r2SCAN predicts that monoclinic La7Rh5 (C2/m) has a bulk elastic modulus of 59 GPa.